| compound | space group | case | method | result | measured |
|---|---|---|---|---|---|
| CdHgZnS₃ | #44 | - | PET-MAD-S 1.6 (machine-learned potential) | V/N 23.5 A^3/atom | - |
| PtPd2NiSi4 | Pm | -1% biaxial strain in the (010) plane | BLYP | DOS near E_F (about ±0.2 eV) 0.251 states/eV per atom | - |
| Ga₂CO | #156 | - | GGA-PBE | lowest optical-branch frequency at the BZ center (negative for an imaginary mode) 113.4 cm^-1 | - |
| ε-Bi2O3 | Pccn | -1% biaxial strain in the (100) plane | HSE06@PBE | calculated smallest direct gap 3.270 eV | unstrained Bi2O3 (β, tetragonal, P-421c): band gap 2.58 eV |